crystal; space group; case; theory; remark; result
tetragonal Cd5SeTe4; I-4; +1.5% uniaxial deformation along [110]; bond-order (force field); -; "strain energy 0.962 meV per atom; uniaxial normal stress (compression negative) 0.637 GPa"
hexagonal InGaSSe; P-6m2; ε = -3% along [0001], all other strain components zero; LDA; -; "strain energy 3.881 meV per atom; uniaxial normal stress (compression negative) -1.644 GPa"
MnFePdNi5; Amm2; -3% biaxial strain in the (001) plane; PET-OMat-S (machine-learned potential); -; "strain energy 17.04 meV per atom; ⟨σ_∥⟩ (tension positive) -8.255 GPa"
rhombohedral Cd5S2SeTe2; R3m; biaxially strained by +1% in the (0001) plane; Stillinger-Weber (force field); -; "strain energy 1.808 meV per atom; ⟨σ_∥⟩ (tension positive) 0.971 GPa"
monoclinic Li2IrO3 (lithium iridate); C2/m; +1% uniaxial deformation along [001]; SevenNet-0 (machine-learned potential); -; "strain energy 0.188 meV per atom; uniaxial normal stress (compression negative) 0.454 GPa"
orthorhombic tridymite (silica); C222_1; ε = +1.6% along [100], all other strain components zero; PBE; -; "strain energy 0.838 meV per atom; uniaxial normal stress (compression negative) 1.057 GPa"
monoclinic Co2Ni2GeSi3; Pm; -1.5% (001) biaxial strain, out-of-plane dimension fixed; PET-OMat-S (machine-learned potential); -; "strain energy 7.218 meV per atom; ⟨σ_∥⟩ (tension positive) -6.407 GPa"
t-hafnium oxide; -; biaxially strained by -3.6% in the (100) plane; revPBE; -; "strain energy 27.77 meV per atom; ⟨σ_∥⟩ (tension positive) -11.38 GPa"
CrTiNbN3; P3m1; -2% biaxial strain in the (11-20) plane; PET-OMat-S (machine-learned potential); -; "strain energy 11.43 meV per atom; ⟨σ_∥⟩ (tension positive) -9.822 GPa"
tetragonal BaSrTi2O6 (BST50); P4mm; +1.6% uniaxial deformation along [110]; rigid-ion Morse (force field); doubtful; "strain energy 2.336 meV per atom; uniaxial normal stress (compression negative) 3.716 GPa"
orthorhombic CdZnSnO4; Imma; biaxially strained by +1.6% in the (010) plane; PBEsol; -; "strain energy 4.057 meV per atom; ⟨σ_∥⟩ (tension positive) 3.348 GPa"
orthorhombic TaNb3As2P2; Pmm2; biaxially strained by -2.4% in the (001) plane; PET-MAD-S 1.6 (machine-learned potential); -; "strain energy 19.08 meV per atom; ⟨σ_∥⟩ (tension positive) -7.865 GPa"
orthorhombic TiWO5; Pmn2_1; +2% uniaxial deformation along [010]; r²SCAN; -; "strain energy 2.430 meV per atom; uniaxial normal stress (compression negative) 2.711 GPa"
monoclinic RuCo2NiSi8; P2/m; biaxially strained by -1.2% in the (100) plane; GFN1-xTB (tight binding); -; "strain energy 1.729 meV per atom; ⟨σ_∥⟩ (tension positive) -1.351 GPa"
CdZn3S2Se2; P3m1; +1.2% uniaxial strain along [1-100]; SevenNet-0+D3(BJ) (machine-learned potential); -; "strain energy 0.577 meV per atom; uniaxial normal stress (compression negative) 0.686 GPa"
tetragonal MoAl2; P4/mmm; biaxially strained by -0.75% in the (001) plane; PET-OMat-S (machine-learned potential); -; "strain energy 1.099 meV per atom; ⟨σ_∥⟩ (tension positive) -1.211 GPa"
FeCoNi2; Pmm2; +2.4% biaxial strain in the (010) plane; MEAM (force field); -; "strain energy 11.06 meV per atom; ⟨σ_∥⟩ (tension positive) 6.291 GPa"
Al2ZrO5; Cmcm; +1.12% shear strain between [100] and [001]; MACE-MPA-0 (machine-learned potential); -; "strain energy 0.461 meV per atom; τ 1.141 GPa"
trigonal Zn2SSe; P3m1; biaxially strained by +2% in the (0001) plane; rVV10; -; "strain energy 6.895 meV per atom; ⟨σ_∥⟩ (tension positive) 2.505 GPa"
tetragonal Cd2SSe; P-4m2; biaxially strained by -1.5% in the (001) plane; r²SCAN; -; "strain energy 1.756 meV per atom; ⟨σ_∥⟩ (tension positive) -0.711 GPa"
ZrTaNb2N4; Pmm2; -2% biaxial strain in the (001) plane; PET-MAD-S 1.6 (machine-learned potential); -; "strain energy 15.45 meV per atom; ⟨σ_∥⟩ (tension positive) -11.69 GPa"
hexagonal WMoS2Se2; P-6m2; -4.5% (0001) biaxial strain, out-of-plane dimension fixed; MACE-MPA-0+D3(BJ) (machine-learned potential); -; "strain energy 72.14 meV per atom; ⟨σ_∥⟩ (tension positive) -15.19 GPa"
rhombohedral LaCo3B4O12; R32; biaxially strained by +2% in the (0001) plane; SevenNet-l3i5 (machine-learned potential); -; "strain energy 6.229 meV per atom; ⟨σ_∥⟩ (tension positive) 4.825 GPa"
orthorhombic BaAg2TiSe4; I222; biaxially strained by -3% in the (010) plane; PET-MAD-S 1.6 (machine-learned potential); -; "strain energy 8.451 meV per atom; ⟨σ_∥⟩ (tension positive) -1.710 GPa"
monoclinic Ge3Si5C4; Pm; biaxially strained by +1.2% in the (100) plane; PBE; doubtful; strain energy 1.773 meV per atom
cubic IrIn6Si2O8; Fm-3m; biaxially strained by -3.6% in the (001) plane; PBEsol; -; "strain energy 15.55 meV per atom; ⟨σ_∥⟩ (tension positive) -4.813 GPa"
rhombohedral ScAlO3 (scandium aluminate); R3; biaxially strained by -0.5% in the (0001) plane; PBEsol; -; "strain energy 0.747 meV per atom; ⟨σ_∥⟩ (tension positive) -2.240 GPa"
monoclinic In3AlN4; Pm; biaxially strained by -1.5% in the (100) plane; GFN1-xTB (tight binding); -; "strain energy 3.618 meV per atom; ⟨σ_∥⟩ (tension positive) -2.343 GPa"
orthorhombic Zr2V3W4Mo; Cmm2; +2% uniaxial deformation along [010]; MACE-MPA-0 (machine-learned potential); -; "strain energy 4.508 meV per atom; uniaxial normal stress (compression negative) 4.491 GPa"
orthorhombic Fe3CoPt3Ni5; Pmm2; +3% (001) biaxial strain, out-of-plane dimension fixed; EAM (force field); -; "strain energy 23.07 meV per atom; ⟨σ_∥⟩ (tension positive) 9.836 GPa"
tetragonal Ag2In4Sn; I4mm; biaxially strained by +2.4% in the (100) plane; SevenNet-0 (machine-learned potential); -; "strain energy 0.878 meV per atom; ⟨σ_∥⟩ (tension positive) 0.320 GPa"
hexagonal TiAs (titanium arsenide); P6_3/mmc; [1-100]–[11-20] shear strain: +1.5%; PET-MAD-S 1.6 (machine-learned potential); -; "strain energy 0.822 meV per atom; τ 1.009 GPa"